According to HISS, an O vacancy with 2 added H near the a-SiO2/a-InGaZnO4 interface (model 2) (1.2 Å into the amorphous InGaZnO4 from interface 1) (remark: one site in one model; the defect moves or rebonds away from this site; a nearby site is lower; a lower structure may be missing; the passivant doesn't stay bonded at the defect; includes a wider rearrangement of the stack; not checked against measurements) has an E_B (positive = exothermic binding) from 2 atomic H, same charge +2 on both sides of the reaction of 4.15 eV.
At the DFT-r2SCAN level, V_O–2H complex near the interface of a-Al2O3 on a-InGaZnO4 (2.0 Å into the amorphous Al2O3 from interface 2) (remark: one site in one model; a lower structure may be missing; not checked against measurements) shows an E_B (positive = exothermic binding) from 2 atomic H, same charge +2 on both sides of the reaction of 4.89 eV.